Calculated properties

crystal, case, theory, remark, result
hcp Ru(0001) / C49 ZrSi2(001) junction, "stack order bottom → top, 17:4 coincidence-lattice match, strained by at most 1.9%, twist angle 11° between consecutive crystals' close-packed rows", r2SCAN + Landauer transport, this method missed its lab check on sharp joins of pure metals; an idealized interface; may not be converged, resistance–area product (RA) 3.68 fΩ m²; mean electron reflection probability for incidence from the lower Ru 88.9 %; ⟨R⟩ from the top ZrSi2 side 48.8 %; areal Landauer conductance 0.1872 ×10¹⁵ S/m²
stack of Ta-terminated rock-salt TaN(111) (bottom) and fcc Al(111) (top), "stack order bottom → top, 13:16 coincidence-lattice match, strained by at most 0.4%, twist angle 14° between consecutive crystals' close-packed rows", r2SCAN + Landauer transport, this method missed its lab check on sharp joins of pure metals; an idealized interface; may not be converged, resistance–area product (RA) 1.45 fΩ m²; average electron reflection probability R from the lower TaN side 71.5 %; mean probability of electron backscattering into the upper Al for incidence from that side 66.4 %; areal Landauer conductance 0.4761 ×10¹⁵ S/m²
asymmetric 37° intergranular boundary (-1 -1 2 1)/(-1 1 0 0) in Ru (hcp), -, PBEsol + Landauer transport, the same calculation in r2SCAN missed its lab check, resistance–area product (RA) 0.860 fΩ m²; mean electron reflection probability for incidence from the (-1 -1 2 1) grain 57.9 %; mean electron reflection probability for incidence from the (-1 1 0 0) grain 54.1 %; areal Landauer conductance 0.6507 ×10¹⁵ S/m²
bcc Mo(110)/Cl (3.6 atoms/nm²)/bcc Mo(110) interface, "stack order bottom → top, close-packed rows ∥", PBEsol + Landauer transport, the same calculation in r2SCAN missed its lab check on sharp joins of pure metals; an idealized interface, resistance–area product (RA) 0.606 fΩ m²; R̄ 42.0 %; areal Landauer conductance 0.6926 ×10¹⁵ S/m²
the Σ9 (111)/(-1-15)[1-10] asymmetric tilt grain boundary in fcc Cu, -, LAK + Landauer transport, the same calculation in r2SCAN missed its lab check; a lower structure may exist, resistance–area product (RA) 0.146 fΩ m²; mean electron reflection probability for incidence from the (111) grain 13.7 %; mean electron reflection probability for incidence from the (-1-15) grain 14.5 %; areal Landauer conductance 0.9635 ×10¹⁵ S/m²
bcc Mo/C49 HfSi2 interface with Mo(110) ∥ HfSi2(001) as the contact planes, "stack order bottom → top, 12:3 coincidence-lattice match, strained by at most 2.9%, twist angle 17° between consecutive crystals' close-packed rows", PBEsol + Landauer transport, the same calculation in r2SCAN missed its lab check on sharp joins of pure metals; an idealized interface; may not be converged, resistance–area product (RA) 3.06 fΩ m²; mean electron reflection probability for incidence from the lower Mo 82.3 %; ⟨R⟩ from the top HfSi2 side 50.4 %; areal Landauer conductance 0.2170 ×10¹⁵ S/m²
D023 Al3Zr(114) / 7.7 Cl atoms per nm² / D023 Al3Zr(114) junction, "bottom to top, close-packed rows parallel, leads twinned", PBEsol + Landauer transport, the same calculation in r2SCAN missed its lab check on sharp joins of pure metals; an idealized interface; a lower structure may exist, resistance–area product (RA) 7.22 fΩ m²; R̄ 73.6 %; areal Landauer conductance 0.1019 ×10¹⁵ S/m²
face-centred cubic Rh(111) / B / face-centred cubic Rh(111) stack with B at 7.1 × 10¹⁴ cm⁻², "bottom to top, close-packed rows parallel, leads twinned", LAK + Landauer transport, the same calculation in r2SCAN missed its lab check on sharp joins of pure metals; an idealized interface, resistance–area product (RA) 0.639 fΩ m²; R̄ 58.6 %; areal Landauer conductance 0.9174 ×10¹⁵ S/m²
Σ25 (430)[001] symmetric tilt grain boundary in rock-salt ZrN, -, LAK + Landauer transport, the same calculation in r2SCAN missed its lab check on pure metals' clean boundaries; may depend on the cell's size, resistance–area product (RA) 0.689 fΩ m²; R̄ 43.8 %; areal Landauer conductance 0.6347 ×10¹⁵ S/m²
88° asymmetrical (-3 -4 1)/(1 2 -1) grain boundary of TiSi (FeB structure), -, r2SCAN + Landauer transport, this method missed its lab check on pure metals' clean boundaries; a form of nearly equal energy has another resistance; may not be converged, resistance–area product (RA) 5.95 fΩ m²; R̄ 59.2 %; areal Landauer conductance 0.09951 ×10¹⁵ S/m²
the Σ11 (332)[1-10] symmetric tilt grain boundary in rock-salt TaC, -, PBEsol+SOC + Landauer transport, the same calculation in r2SCAN missed its lab check on pure metals' clean boundaries; a lower structure may exist, resistance–area product (RA) 1.85 fΩ m²; R̄ 67.6 %; areal Landauer conductance 0.3646 ×10¹⁵ S/m²
Σ51 (772)[1-10] symmetric tilt grain boundary in bcc Ta, -, PBEsol+SOC + Landauer transport, the same calculation in r2SCAN missed its lab check; may depend on the cell's size, resistance–area product (RA) 0.761 fΩ m²; R̄ 57.1 %; areal Landauer conductance 0.7503 ×10¹⁵ S/m²
the Σ21 (4-21)[11-2] symmetric tilt grain boundary in bcc W, -, r2SCAN + Landauer transport, this method missed its lab check; may not be converged, resistance–area product (RA) 1.47 fΩ m²; R̄ 55.5 %; areal Landauer conductance 0.3766 ×10¹⁵ S/m²
hcp Ru(0001) / L12 Al3Sc(111) junction, "stack order bottom → top, 13:3 coincidence-lattice match, strained by at most 1.3%, twist angle 16° between consecutive crystals' close-packed rows", LAK + Landauer transport, the same calculation in r2SCAN missed its lab check on sharp joins of pure metals; an idealized interface, resistance–area product (RA) 1.52 fΩ m²; mean electron reflection probability for incidence from the lower Ru 78.2 %; ⟨R⟩ from the top Al3Sc side 33.2 %; areal Landauer conductance 0.3656 ×10¹⁵ S/m²
Σ17 (530)[001] symmetric tilt grain boundary in CsCl-type NiAl, -, r2SCAN + Landauer transport, this method missed its lab check on pure metals' clean boundaries, resistance–area product (RA) 0.793 fΩ m²; R̄ 44.8 %; areal Landauer conductance 0.5647 ×10¹⁵ S/m²
Σ83 (735)[11-2] symmetric tilt grain boundary in fcc Au, -, PBEsol+SOC + Landauer transport, the same calculation in r2SCAN missed its lab check, resistance–area product (RA) 0.354 fΩ m²; R̄ 23.5 %; areal Landauer conductance 0.6638 ×10¹⁵ S/m²
the Σ3 (112)[1-10] symmetric tilt grain boundary in CsCl-type IrAl, -, r2SCAN + Landauer transport, this method missed its lab check on pure metals' clean boundaries; may not be converged, resistance–area product (RA) 2.77 fΩ m²; R̄ 46.4 %; areal Landauer conductance 0.1672 ×10¹⁵ S/m²
bcc Mo(110) / 3 atomic planes of N-terminated rock-salt TiN(111) / hcp Ru(0001) junction, "lowest layer named first, shared in-plane supercell holding 14:12:15 surface cells, peak strain 3.8%, angle between close-packed rows across the lower interface 0°, across the upper 19°", r2SCAN + Landauer transport, this method missed its lab check on sharp joins of pure metals; an idealized interface, resistance–area product (RA) 3.22 fΩ m²; mean electron reflection probability for incidence from the lower Mo 78.9 %; mean probability of electron backscattering into the upper Ru for incidence from that side 84.9 %; areal Landauer conductance 0.2539 ×10¹⁵ S/m²
N-terminated rock-salt TaN(111) / L12 Al3Sc(111) junction, "stack order bottom → top, 13:4 coincidence-lattice match, strained by at most 1.6%, twist angle 14° between consecutive crystals' close-packed rows", LAK + Landauer transport, the same calculation in r2SCAN missed its lab check on sharp joins of pure metals; an idealized interface; a lower structure may exist, resistance–area product (RA) 4.02 fΩ m²; average electron reflection probability R from the lower TaN side 88.4 %; ⟨R⟩ from the top Al3Sc side 64.9 %; areal Landauer conductance 0.1909 ×10¹⁵ S/m²
Ta/Ru interface with (110)_bcc ∥ (0001)_hcp, "lowest in energy among 3 small supercells, in bottom-up order, commensurate at 9:11 surface cells, at most 0.1% strain, 5° relative rotation of close-packed rows, roughly 25% of atoms randomly interchanged between the two interfacial monolayers", PBEsol+SOC + Landauer transport, "the same calculation in r2SCAN missed its lab check on sharp joins of pure metals; the mixing is imposed, and needn't be stable", resistance–area product (RA) 0.831 fΩ m²; mean electron reflection probability for incidence from the lower Ta 59.7 %; mean probability of electron backscattering into the upper Ru for incidence from that side 57.6 %; areal Landauer conductance 0.7053 ×10¹⁵ S/m²
the hcp Ru(0001) / 4 atomic planes of fcc Rh(111) / hcp Ru(0001) junction, "listed from the bottom up, strained by up to 0.4%, close-packed rows parallel", r2SCAN + Landauer transport, this method missed its lab check on sharp joins of pure metals; an idealized interface, resistance–area product (RA) 0.289 fΩ m²; R̄ 32.7 %; areal Landauer conductance 1.133 ×10¹⁵ S/m²
fcc Cu(111) / Zr-terminated CuAl2-type Zr2Si(110) junction, "stack order bottom → top, 13:3 coincidence-lattice match, strained by at most 1.4%, twist angle 11° between consecutive crystals' close-packed rows", r2SCAN + Landauer transport, this method missed its lab check on sharp joins of pure metals; an idealized interface, resistance–area product (RA) 3.86 fΩ m²; mean electron reflection probability for incidence from the lower Cu 85.0 %; ⟨R⟩ from the top Zr2Si side 43.8 %; areal Landauer conductance 0.1669 ×10¹⁵ S/m²
asymmetric 40.5° grain boundary (5 -14 3)/(-5 -13 6) (Σ23) in CsCl-type RhAl, -, LAK + Landauer transport, the same calculation in r2SCAN missed its lab check on pure metals' clean boundaries; a form of nearly equal energy has another resistance, resistance–area product (RA) 3.75 fΩ m²; mean electron reflection probability for incidence from the (5 -14 3) grain 62.0 %; mean electron reflection probability for incidence from the (-5 -13 6) grain 60.7 %; areal Landauer conductance 0.1636 ×10¹⁵ S/m²
asymmetric 26.5° grain boundary (7 -12 4)/(-13 -6 2) (Σ19) in CsCl-type RuAl, -, LAK + Landauer transport, the same calculation in r2SCAN missed its lab check on pure metals' clean boundaries; a form of nearly equal energy has another resistance, resistance–area product (RA) 1.40 fΩ m²; mean electron reflection probability for incidence from the (7 -12 4) grain 65.5 %; mean electron reflection probability for incidence from the (-13 -6 2) grain 64.9 %; areal Landauer conductance 0.4664 ×10¹⁵ S/m²
(21-31) twin boundary in hexagonal close-packed osmium, -, r2SCAN + Landauer transport, this method missed its lab check, resistance–area product (RA) 1.26 fΩ m²; R̄ 60.7 %; areal Landauer conductance 0.4803 ×10¹⁵ S/m²
"Σ9 CSL boundary in fcc Ag (asymmetric tilt, (771)/(-5-57) planes, [1-10] axis)", -, PBEsol + Landauer transport, the same calculation in r2SCAN missed its lab check; a lower structure may exist, resistance–area product (RA) 0.225 fΩ m²; mean electron reflection probability for incidence from the (771) grain 18.5 %; mean electron reflection probability for incidence from the (-5-57) grain 14.6 %; areal Landauer conductance 0.7348 ×10¹⁵ S/m²
asymmetric 83° (1 0 -1)/(-3 3 -2) GB in C11b-WSi2, -, r2SCAN + Landauer transport, "this method missed its lab check on pure metals' clean boundaries; sensitive to the cell, as the crystal has few channels", resistance–area product (RA) 30.4 fΩ m²; mean electron reflection probability for incidence from the (1 0 -1) grain 81.7 %; mean electron reflection probability for incidence from the (-3 3 -2) grain 80.7 %; areal Landauer conductance 0.02667 ×10¹⁵ S/m²
the fcc Ir(111) / C40 TaSi2(0001) junction, "listed from the bottom up, matched at 3:1 surface cells, strained by up to 0.7%, close-packed rows parallel", PBEsol + Landauer transport, the same calculation in r2SCAN missed its lab check on sharp joins of pure metals; an idealized interface, resistance–area product (RA) 2.32 fΩ m²; mean electron reflection probability for incidence from the lower Ir 86.9 %; ⟨R⟩ from the top TaSi2 side 28.5 %; areal Landauer conductance 0.2489 ×10¹⁵ S/m²
bcc Mo(110) / 4 atomic planes of fcc Ir(111) / bcc Mo(110) junction, "lowest layer named first, shared in-plane supercell holding 14:15:14 surface cells, peak strain 1.5%, angle between close-packed rows across the lower interface 11°, across the upper 11°", LAK + Landauer transport, the same calculation in r2SCAN missed its lab check on sharp joins of pure metals; an idealized interface, resistance–area product (RA) 1.84 fΩ m²; R̄ 67.4 %; areal Landauer conductance 0.3659 ×10¹⁵ S/m²
the Σ3 (331)/(5 5 11)[1-10] asymmetric tilt grain boundary in fcc Al, -, r2SCAN + Landauer transport, this method missed its lab check, resistance–area product (RA) 0.225 fΩ m²; mean electron reflection probability for incidence from the (331) grain 22.8 %; mean electron reflection probability for incidence from the (5 5 11) grain 25.2 %; areal Landauer conductance 1.064 ×10¹⁵ S/m²
(411) twin boundary in C11b MoSi2, -, LAK + Landauer transport, "the same calculation in r2SCAN missed its lab check on pure metals' clean boundaries; sensitive to the cell, as the crystal has few channels", resistance–area product (RA) 42.5 fΩ m²; R̄ 81.5 %; areal Landauer conductance 0.01915 ×10¹⁵ S/m²
the (32-53) twin boundary in hcp Zr, -, PBEsol + Landauer transport, the same calculation in r2SCAN missed its lab check; a lower structure may exist; may depend on the cell's size, resistance–area product (RA) 2.56 fΩ m²; R̄ 57.5 %; areal Landauer conductance 0.2248 ×10¹⁵ S/m²